rhombohedral perovskite LaAlO3, Sr_La defect, overall spin moment 2 μB when the defect charge is +1, 1 μB when it is 0; HISS; mass-weighted lattice relaxation ΔQ between the +1 and 0 charge states: 3.00 amu^½ Å; largest atomic displacement between the +1 and 0 charge states: 0.11 Å
uncoated rutile-phase TiO2(110), ordered monolayer of the phosphonic acid C7H9O3P (R-PO(OH)2 → RPO3H* + H*, R = benzyl, H* on a surface anion); BEEF-vdW on rev-vdW-DF2 geometries (remark: not checked against measurements; sensitive to the slab's thickness; a small difference, which magnifies errors; at one density or more, protons moved, so the layer isn't quite the equation's product); differential reaction energy per molecule from 2.61 to 3.49 molecules/nm² (negative = favorable): -1.2 eV